DFT results

r2SCAN-D4//ωB97X-D3(BJ) gives the gas-phase dissociation Ir(acac)2 → Ir(acac) + acac (acac: acetylacetonato) (remark: not checked against measurements) a bond dissociation energy at 0 K of 5.14 eV.